Simulation summary

At the HSE06 ΔSCF on r2SCAN+rVV10 geometries level, an N atom (in C8H26N4Zr; bonded to H, 2 C and Zr) of reacted Zr(NMe2)4 (turned into C8H26N4Zr (with H2 from the slab, on O)) on α-cristobalite SiO₂(101) with 4.9 Q³ silanols/nm² (coverage 0.61 per nm²) (remark: not checked against measurements; other products may be lower) shows a core-level N 1s binding-energy shift (relative to N bonded to 2 C and Zr in gaseous Zr(NMe2)4) of 2.92 eV.
At the scalar-relativistic r2SCAN level, the Si + Re system (two neutral atoms in free space) (lowest electronic state found, spin-unrestricted) shows a net number of unpaired spins (1.2 Å apart) of 1, a net number of unpaired spins (1.3 Å apart) of 3, a net number of unpaired spins (1.4 Å apart) of 3, a net number of unpaired spins (1.5 Å apart) of 3, a net number of unpaired spins (1.6 Å apart) of 3 and a net number of unpaired spins (1.8 Å apart) of 3.
At the PBEsol on r2SCAN+rVV10 geometries level, an unsupported r-HfO₂(111) film (R3, 3 cation layers) (indexed on a 5.1 × 5.1 × 5.1 Å cell, bare, faces named by its polarization as cut) (remark: not checked against measurements) shows an energy of the crystal that it was cut from relative to the bulk monoclinic (P21/c) phase of 192.5 meV per cation.
According to ωB97M-V//ωB97X-D3(BJ), gaseous SiH3(StBu) (name: (tert-butanethiolato)silane) (remark: not checked against measurements; the ion is at best metastable) has an adiabatic electron affinity of -0.61 eV and an anion vertical detachment energy of 1.04 eV.
According to HSE06 + transition-state theory with r2SCAN prefactors, an O vacancy in amorphous InGaZnO4 (168-atom sample no. 2) (remark: a learned potential made the glass; not checked against measurements) has a log10 of the defect's diffusivity in cm²/s (charge +2, at 100 °C) of -17.4, a log10 of the defect's diffusivity in cm²/s (charge +2, at 200 °C) of -14.1, a log10 of the defect's diffusivity in cm²/s (charge +2, at 300 °C) of -12.0 and a log10 of the defect's diffusivity in cm²/s (charge +2, at 400 °C) of -10.6.
At the ωB97M-V/C-PCM//B3LYP-D4 level, silicon–oxygen bond hydrolysis by H2O(l) in hydrogen silsesquioxane modeled as the SiH(OSiH₃)₂–OSiH₃ cluster (3 further explicit waters, in pure water, associative path) (remark: this method missed its lab check; the change with temperature is unreliable) shows a log10 of the Eyring rate per bond in s⁻¹ (80 °C, in pure water) of -2.6 and a log10 of the Eyring rate per bond in s⁻¹ (160 °C, in pure water) of -1.5.
According to DD-PBE0 on r2SCAN+rVV10 geometries, anatase-type TiO₂ with Ti-site co-doping by 1 Al and 1 V per 8 formula units (lowest arrangement found, stress-free, space group P2) (remark: not checked against measurements) has a calculated band gap of 3.00 eV.
At the rev-vdW-DF2 level, the reaction MoO2F2(g) + 1/2 chd(g) → Mo(s) + 1/3 C6H6(g) + CO2(g) + 2 HF(g) (chd: 1,3-cyclohexadiene) (remark: this method missed its lab check, putting depositions too far uphill) shows an electronic reaction energy of 1.25 eV, a reaction free energy with each gas at 1 bar (200 °C) of 0.13 eV, a reaction free energy with each gas at 1 bar (300 °C) of -0.09 eV and a reaction free energy with each gas at 1 bar (400 °C) of -0.32 eV.
At the HSE06 hybrid DFT level, a nearest-neighbor Hᵢ–Li_Ga pair in GaN (net spin 1 μB at charge 0 and 0 μB at charge -1) shows a mass-weighted displacement ΔQ between the charge states (0/-1) of 1.80 amu^½ Å and a largest displacement of an atom between the charge states (0/-1) of 0.15 Å.
At the rev-vdW-DF2//r2SCAN+rVV10 level, Si(111), with one H on each top Si atom, after replacing 5.2 H per nm² by I (1.15 nm² cell) (remark: r2SCAN+rVV10 missed its lab check on level shifts) shows a shift of the vacuum level from the unmodified surface (against the potential deep in the slab) of 0.35 eV.
According to transition-state theory on optB88-vdW//r2SCAN+rVV10, (cyclopentadienyl)tris(dimethylamido)hafnium adsorbed on a full inhibitor layer of CF3COOH (bound by CF3COOH → C2O2F3* + ½ H2; 6.3 per nm²) on bare (0001) face of ruthenium (1.57 nm² cell, gas at 10 Pa) (remark: not checked against measurements; the adsorbed precursor is ionized, so this holds only at about one per cell; with estimated vibrations) has a log10 of the equilibrium fractional coverage by the intact molecule, ignoring reactions (250 °C) of -5.6.
At the ωB97X-D3(BJ) level, gaseous SiCl3(NH2) (name: aminotrichlorosilane) shows a zero-point energy of 0.867 eV, a lowest harmonic wavenumber of 109 cm-1 and a highest harmonic wavenumber of 3717 cm-1.
According to r2SCAN+rVV10, a freestanding (110)-oriented ZrO₂ thin film 8 cation layers thick, cut from the ferroelectric orthorhombic Pca2_1 phase (polar axis c, with 1 × (O replaced by 2 Cl) on each face per 37 Å² cell) (remark: not checked against measurements) has a spacing between cation layers 1 and 2 (counted from the surface, mean of both faces) of 1.535 Å, a spacing between cation layers 2 and 3 (counted from the surface, mean of both faces) of 2.080 Å, a spacing between cation layers 3 and 4 (counted from the surface, mean of both faces) of 1.603 Å and a spacing between cation layers 4 and 5 (counted from the surface, mean of both faces) of 2.052 Å.
At the RPBE//rev-vdW-DF2 level, the reaction Rh(cod)* + O* → Rh(cyclo[CCH2CH2CHCHCH2CH2CH])* + OH* on Rh(211) (cod: 1,5-cyclooctadiene) (remark: this method puts whole depositions too far uphill) shows a reaction energy (each species adsorbed separately) of -0.29 eV.
At the optB88-vdW//r2SCAN+rVV10 level, the reaction Mo(C6H6)2 → C12H11Mo* + H* (by C-H scission) at a full inhibitor layer of bis(dimethylamino)dimethylsilane (bound by SiMe2(NMe2)2 → SiC4H12N* + C2H6N*; 1.3 per nm²) on bare (110) face of tungsten (1.48 nm² cell) (remark: not checked against measurements; a structure isn't fully relaxed; the inhibitors move aside, over an unknown barrier) shows a transition-state energy (relative to the separated reactants) of 0.52 eV, a shift of the transition-state energy by the inhibitor (inhibited less uninhibited surface, each at its best site) of 3.39 eV and a reaction energy (from the separated reactants to the adsorbed products) of -0.07 eV.
According to r2SCAN meta-GGA, an O atom (bonded to 4 Zn; 3.13 Å from the defect) at an O vacancy (charge +2; the missing O was bonded to 4 Zn; nearest metals Zn at 1.9 Å, Zn at 2.4 Å, Zn at 2.7 Å, Zn at 2.8 Å and Ga at 3.1 Å) in non-crystalline Ga-Zn oxide of metal composition Ga:Zn = 1:5 (remark: such values missed their lab check; a learned potential made the glass; includes a lasting rearrangement of the glass) has a quadrupole coupling C_Q of ¹⁷O of -2.36 MHz and a field-gradient asymmetry η of 0.78.
According to scalar-relativistic r2SCAN, the C + F system (two neutral atoms in free space) (lowest electronic state found, classical scattering by the repulsive part of the potential, by centre-of-mass energy) (remark: not checked against measurements) has a momentum-transfer cross section (at 100 eV) of 1.17 Å², a momentum-transfer cross section (at 300 eV) of 0.660 Å², a momentum-transfer cross section (at 1000 eV) of 0.258 Å² and a momentum-transfer cross section (at 3000 eV) of 0.0853 Å².
According to LAK on r2SCAN geometries, an O atom (bonded to 3 In; to 2 In and 1 Zn without the defect; 1.52 Å from the defect) at interstitial H (charge -1; as a hydroxyl; nearest metals Zn at 2.3 Å, In at 2.6 Å, In at 2.8 Å, Zn at 2.9 Å and In at 2.9 Å) in amorphous In-Ga-Zn-O (In:Ga:Zn = 5:1:6) (remark: such values missed their lab check; a learned potential made the glass; it may ionize in a larger cell; metals trap two of the electrons, and in HSE06 such forms are almost never as stable as charge +1) has a quadrupole coupling C_Q of ¹⁷O of -2.82 MHz.
At the HSE06 hybrid DFT level, interstitial Cl in CaF2 (space group Fm-3m) (remark: a lower state may be missing; the host's gap may be too narrow; this method missed its lab check) shows a transition level above valence band (+1/-1) of 2.97 eV and a transition level below conduction band (+1/-1) of 6.48 eV.
At the r2SCAN meta-GGA level, wurtzite Al0.67Sc0.33N with Ca on 4.17% of the cation sites and Si on 4.17% of the cation sites (stress-free, one quasi-random Al28Sc16Si2Ca2N48 cell, lowest unconstrained path found for polarization reversal in 48 formula units) (remark: not checked against measurements) shows a switching barrier of 54.7 meV per formula unit.
According to PBE0-D3(BJ), gaseous GaMe3(AsH3) has a dipole moment of 2.28 D, a HOMO energy of -7.09 eV, a calculated HOMO-LUMO gap of 6.46 eV, a zero-point energy of 342.5 kJ/mol, a standard entropy at 298 K of 451 J/(mol K) and a harmonic wavenumber of the strongest infrared band of 737 cm-1.
At the DFT-LDA level, Hf₀.₅Zr₀.₅O₂ (polar orthorhombic Pca2₁) doped with Ca on 3.12% of the cation sublattice and charge-balanced by vacancies on 1.56% of O sites ((111) film at +2% biaxial strain, one quasi-random Zr16Hf15CaO63 cell, uniform polarization reversal with the polar and spacer layers swapping roles) (remark: not checked against measurements) shows an energy of the reversed state relative to the start, with the dopants left in place of 12.5 meV per formula unit and a spontaneous polarization (half the charge switched along c) of 47.8 μC/cm².
According to HSE06 on r2SCAN geometries, an In atom (bonded to 5 O; 3.99 Å from the defect) at interstitial H (charge +1; as a hydroxyl; nearest metals In at 2.7 Å, In at 2.7 Å, In at 2.7 Å, In at 2.8 Å and In at 2.9 Å) in amorphous In2O3 (remark: such values missed their lab check, which had only other elements; a learned potential made the glass) has a quadrupole coupling C_Q of ¹¹⁵In of -76 MHz.
At the CCSD(T)//ωB97X-D3(BJ) level, the gas-phase dissociative ionization e⁻ + ZnMe(O2CH) → ZnMe + O2CH⁺ (rearranged) + 2 e⁻ (remark: not checked against measurements) shows a thermochemical threshold energy at 0 K of 12.35 eV.